CaLa2Se4 [P2/m] by r²SCAN+rVV10 → average volume per atom 31.3 Å³/atom
C8H16CuN4O2 [P-1] by r²SCAN+rVV10 → minimum hydrogen–carbon bond distance d_min 1.09 Å, minimum nitrogen–carbon bond distance d_min 1.19 Å, minimum carbon–oxygen bond distance d_min 1.20 Å, minimum nitrogen–copper bond distance d_min 1.93 Å